Calculated properties

MACE-MPA-0 (machine-learned potential) predicts that P4 Sb2 Zn3 [P-43m] has a formation energy of 0.14 eV/atom. PET-OMat-S (machine-learned potential) gives Al1 Bi2 O6 Sc1 [R3] a volume of 12.7 Å³/atom.